We ran RPBE on rescaled r²SCAN geometries on the V_Rh–I complex in rhodium silicide (RhSi) (#62) (I next to 5 Rh and 5 Si, one Si atom moved from its own site to a site of Rh) (remark: not checked against measurements; the lowest interstitial has a host atom off its site, which may take a high barrier to reach; the small cell strains the interstitial, raising its energy) and found that its binding energy of interstitial iodine to the vacancy excluding ZPE (positive for attraction) is 2.66 eV and its vacancy trap binding energy for the iodine interstitial (attraction positive, r2SCAN ZPVE included) is 2.66 eV.